Computed values

Crystal, Space group, System, Functional, Remark, Result
NaSrSb, "F-43m, no. 216", -, DFT (PBEsol), -, ΔE_f -0.78 eV atom⁻¹
GaAlNP, "P3m1, no. 156", pressurized to 3 GPa, DFT (r2SCAN), -, volume strain ε_V -2.496 %
BaY, "P-6m2, no. 187", -, DFT (PBEsol), -, electronic density of states near the Fermi level (within about 0.2 eV) 1.686 states/eV per atom; avg. Fermi velocity v_F 2.278 10⁵ m/s; orientationally averaged unscreened plasma frequency 3.059 eV; ab-plane unscreened plasma frequency 3.262 eV; Drude plasma energy ħω_p along the c axis 2.605 eV; ρ_0λ averaged over transport directions 15.19 10⁻¹⁶ Ω m²
KLaSSe, "R3m, no. 160", -, RPA@r²SCAN, -, ΔE_f -2.10 eV atom⁻¹
HP-Bi₂O₃, -, ε_biax = -0.8% in the (0001) plane, DFT (PBEsol), -, energy difference ΔE with respect to the unstrained lattice 0.819 meV atom⁻¹; average in-plane stress (tensile positive) -1.104 GPa
SrTi2C2, I4/mmm, on the lattice of SrMn2C2, DFT (PBEsol), doubtful: it relaxed to a cell whose proportions differ from the given one's by over 8%; without LO-TO splitting, highest Γ-point phonon frequency 664 cm^-1
XeF₂, "I4/mmm, no. 139", pressurized to 2 GPa, DFT (LDA), -, calculated band gap 2.08 eV
SrCu2O2, I41/amd, -, r²SCAN+D4, -, volume per atom 14.4 Å3/atom
LiNa₂SbSeS₃, "Cm, no. 8", -, DD-PBE0, -, calculated band gap 3.26 eV
AgFeI₄, "I-4, no. 82", -, hybrid DFT (HSE06), not the ground state, net magnetization 0.83 μB per atom
TiMnTe₄, "P-3m1, no. 164", -, rVV10, without LO-TO splitting, highest Γ-point phonon frequency 258 cm^-1
Rb2HgGeSe4, I-42m, -, HSE12, -, volume per atom 30.5 Å3/atom